CH3CH2OH on CH2CHCH2/Rh(111) at a precoverage of 3.0 CH2CHCH2/nm², 1.01 nm² cell by optB88-vdW//rev-vdW-DF2 (remark: the same calculation in rev-vdW-DF2 missed its lab check on clean surfaces; it binds differently on the clean surface) => ΔΔE_ads vs. clean surface (positive = weaker binding) 0.11 eV
N2O adsorbed on Ru(0001) precovered with 5.9 CH3 per nm², 1.02 nm² cell by rev-vdW-DF2 (remark: this method missed its lab check on clean surfaces; an adsorbed state may be short-lived) => ΔΔE_ads vs. clean surface (positive = weaker binding) 0.12 eV